- aqueous cleavage of the Si-O bond of Si(OSi(OH)3)2F-OSi(OH)3 (a cluster model of SiO2) by OH⁻, 3 further explicit waters, etchant at 1 mol/L, associative path: ωB97M-V/SMD//B3LYP-D4 (remark: this method missed its lab check; in ωB97M-V/SMD it lies below a neighboring minimum, so is no barrier from that side) G(TS2) − G(separated reactants) for H transfer at 25 °C -0.2 kJ mol⁻¹